HISS run on Pt5In, thin film exposing the (010) face, approximately 12 Å thick, with Cu on the outermost Pt sites (remark: doubtful) finished: work function = 3.8 eV
r2SCAN meta-GGA run on LaScPd2 in P4/mmm, neutral La-on-Pd antisite defect (La(Pd)), 32-atom cell, chemical potentials of the pure elements finished: formation energy = 2.6 eV
r2SCAN meta-GGA run on Sc8MnFeAl6 in I4/mmm finished: volume = 19 Å³ per atom
DFT (PBEsol) run on CeNiGa6 in P4/mmm, neutral Ni-on-Ga antisite defect (Ni(Ga)) (next to 5 Ga), 32-atom supercell finished: density of states within about 0.4 eV of the Fermi level = 1.326 states/eV per atom
HISS run on Nb2O5 in P-1, Co at the Nb position (Co(Nb)), site fraction 1/8 (remark: doubtful) finished: calculated widest gap near the Fermi level = 1.938 eV [measured: Nb2O5 (phase not stated): band gap = 3.4 eV (n-type)]
HSE06 hybrid DFT run on Ba2Sc2O5 in P4/mmm, Y at the Ba position (Y(Ba)) (8-fold site), site fraction 1/8 finished: calculated widest gap near the Fermi level = 2.758 eV, calculated gap between filled and empty levels = 0.000 eV
DFT-LDA run on K2PdS2 in Immm, (100) surface, 5.4 Å film (remark: doubtful: it includes the strain energy of another functional's geometry) finished: surface energy = 1.0 J/m²
HISS run on (10-10)-oriented K2UF6 surface in P-62m, 11.3 Å slab finished: calculated band gap = 5.3 eV
N12 run on Ca2ZnNAs in P21/m, (010) surface, 3.8 Å film finished: electron affinity = 2.0 eV
DFT (PBEsol) run on (100)-oriented Sc2Cr2CSi2 surface in C2/m, 4.2 Å slab finished: density of states within about 0.2 eV of the Fermi level = 0.774 states/eV per atom, spin polarisation near the Fermi level = 24.79 %, largest spin moment on one atom = 2.131 μB
PET-OMat-S (machine-learned potential) run on Zr7C2N5 in C2/m, neutral N-on-C antisite, 42-atom cell, from the pure elements finished: formation energy = -1.8 eV
DFT (PBEsol) run on VCr2Rh5 in I4/mmm finished: net magnetic moment = 0.2 μB per atom
PBEsol+DMFT run on Mn2SCl2 in C2/m, neutral vacancy on the S sublattice (V(S)), 30-atom supercell finished: largest lasting moment of a d shell in the paramagnet = 4.835 μB, largest instantaneous moment of a d shell = 4.851 μB
HSE06 hybrid DFT run on HfNi2ZnAl4 in I4/mmm, Ti at the Hf position (Ti(Hf)), site fraction 1/4 finished: substitution energy = 0.2 eV
DFT (PBEsol) run on HfZr2S6, two-dimensional structure finished: ionization potential = 6.4 eV
HSE06 hybrid DFT run on Sr10Bi4O3 in I4/mmm finished: density of states within about 0.4 eV of the Fermi level = 0.363 states/eV per atom
DFT-LDA run on YLuBiSbO8 in C2 (remark: doubtful: it includes the strain energy of another functional's geometry) finished: formation energy = -2.5 eV per atom
HSE06 hybrid DFT run on MgCdSTe in R3m, Mn substituting for Cd (next to 1 S and 3 Te), 1 in 8 finished: calculated widest gap near the Fermi level = 1.122 eV, calculated gap between filled and empty levels = 1.122 eV, net spin moment of the cell = 5 μB, largest spin moment on one atom = 4.411 μB
DFT (PBEsol) run on Cs2Li2ZrSe4 in C222, As substituting for Se, 1 in 16 finished: calculated widest gap near the Fermi level = 1.714 eV, calculated gap between filled and empty levels = 0.416 eV
SCAN+rVV10 run on ZrAg5 in C2/m (remark: doubtful: it includes the strain energy of another functional's geometry) finished: formation energy = 0.0 eV per atom
HSE06 hybrid DFT run on (10-10)-oriented LaPdHg surface in P-62m, 6.7 Å slab finished: calculated band gap = 0.0 eV
WC run on Be4SbAsN6 in Cm (remark: doubtful: it includes the strain energy of another functional's geometry) finished: energy of mixing from Be2SbN3 and Be2AsN3 in the Cmc21 structure = 8.681 meV/atom
rev-vdW-DF2 run on Ca2Pd2Zn in C2/m finished: density of states within about 0.4 eV of the Fermi level = 0.405 states/eV per atom
HISS run on L12 FePd3, Bi at the Pd position (Bi(Pd)), site fraction 1/24 (remark: doubtful) finished: net spin moment of the cell = 33.62 μB